Simulation summary

fluorinated monoclinic HfO2(-111), with 18.3 F per nm², then modified (O replaced by 2 F: 2.3 per nm²), recoil ejection of HfF from the surface, outward normal recoil direction for the entire HfF unit, held by 4 Hf-F and 1 Hf-O bonds to the surface, Hf 2.01 Å below the uppermost atom, 1.31 nm² slab at 0 K
functional: DFT (r2SCAN)
pre-kick mean Hf-F bond length to the surface: 2.11 Å
r(Hf–O) of the bond to the substrate prior to the kick: 1.97 Å
r(Hf–F) within the group, before the kick: 1.86 Å
net charge of the group from Bader analysis before the impulse: 2.09 e
pre-recoil Bader charge Q_B of the Hf that receives the kick: 2.73 e
mean partial charge from Bader analysis on the fluorine attached to it before momentum transfer: -0.72 e

α-cristobalite SiO2(101) with a single-silanol density of 4.9 nm⁻², band of the Si-O stretch of OH bonded to Hf and Si (one mode per cell) at the reacting site after the step O-HfCl3* + H2Se → O-HfCl2(SeH)* + HCl (earlier: HfCl4 binds at O-H and loses Cl as HCl), supercell cross-section 1.6 nm²
functional: rev-vdW-DF2
remark: such values missed their lab check in r2SCAN+rVV10; the product may have lower forms
harm. freq.: 792 1/cm